When a (100) slab of Pt₃CaSi [I4mm] (8.0 Å film) is calculated with HSE06, the theoretical band gap is 0.00 eV.